DFT results

GGA-PBEsol predicts that monoclinic K2In2As2O in C2/m, monoclinic has a shear modulus (Hill average) of 17.40 GPa, a Young's modulus (Hill average) of 43.38 GPa, a highest zone-centre vibration of the computed cell of 564.4 cm⁻¹, a Poisson's ratio (Hill average) of 0.247, a longitudinal speed of sound in a polycrystal of 3.420 km/s and a transverse speed of sound in a polycrystal of 1.983 km/s.
LDA predicts that Ga2PSb in I-42d has a volume of 23.4 Å³/atom.
r2SCAN+rVV10 predicts that trigonal HfSn2SSe5 in P3m1, trigonal has an energy of formation of -0.83 eV/atom.
BLYP predicts that HfMoGe in Pnma has a volume of 18.1 Å³/atom.